Calculated properties

[rev-vdW-DF2] adsorbed cyclo[C(CH2CH3)(SiH3)CHCHCHCH] on the Ru/Si-terminated CsCl-type RuSi(110) surface: longest Si-H bond length within the adsorbate = 1.82 Å
[rev-vdW-DF2] SiH2OC(CH3)(CHC(CH3)(O)) adsorbed on the Ir (111) facet (remark: a pose with a barely broken bond is lower; some starts fell apart, so it may be short-lived): longest Si-H bond length within the adsorbate = 1.51 Å
[rev-vdW-DF2] Si2H6 adsorbed on the CO-precovered Si-terminated CoSi2(111) surface (3.6 CO/nm²), in-plane cell area 1.12 nm²: longest Si-H bond length within the adsorbate = 1.50 Å, Si-Si bond length within the adsorbate = 2.35 Å
[rev-vdW-DF2] Si2H6 on (CH3)3CN-precovered Mo(110) (1.7 (CH3)3CN/nm²), in-plane cell area 1.75 nm² (remark: an adsorbed state may be short-lived; only a state on top of the layer, and a chemisorbed one may have been missed; it may split as it lands): longest Si-H bond length within the adsorbate = 1.50 Å, Si-Si bond length within the adsorbate = 2.35 Å
[rev-vdW-DF2] SiH3Cl adsorbed on Si-terminated NiSi2(111) precovered with 3.3 (EtCp) per nm², in-plane cell area 1.54 nm² (remark: the layer has a lower arrangement that the search missed; the search may have missed a lower arrangement of the layer): longest Si-H bond length within the adsorbate = 1.49 Å, Si-Cl bond length within the adsorbate = 2.08 Å
[rev-vdW-DF2] SiH3N(C(CH3)(NCH3))(CH3) adsorbed on Ni/Si-terminated NiSi(010) (axes b < a < c): longest Si-H bond length within the adsorbate = 1.68 Å
[rev-vdW-DF2] SiH4 adsorbed on (112)-oriented, Si-terminated tetragonal MoSi2 after prior adsorption of 7.3 O atoms/nm², in-plane cell area 1.24 nm² (remark: the surface itself rearranges; the layer rearranges into a lower form than its reference; the layer has a lower arrangement that the search missed; may include a further rebuilding of the surface): longest Si-H bond length within the adsorbate = 1.51 Å
[rev-vdW-DF2] Br-precovered (8.8 atoms/nm²), Si-terminated C54-TiSi2(111) with adsorbed Si3H8, in-plane cell area 1.36 nm² (remark: the surface itself rearranges; the layer rearranges into a lower form than its reference; it may split as it lands; the search may have missed a lower arrangement of the layer; may include a further rebuilding of the surface; the layer is metastable): longest Si-H bond length within the adsorbate = 1.50 Å, Si-Si bond length within the adsorbate = 2.35 Å
[rev-vdW-DF2] SiH3CH3 adsorbed on Co/Si-terminated CoSi(100): longest Si-H bond length within the adsorbate = 1.79 Å